Computed values

CuAlTe2 (I-42d), -1.6% uniaxial strain along [100] / HSE06 / calculated direct band gap: 2.235 eV / E_strained − E_unstrained: 1.082 meV/atom / axial stress under uniaxial loading (tensile positive): -0.767 GPa; vs lab value: unstrained CuAlTe2 (I-42d): band gap 2.06 eV (approximate)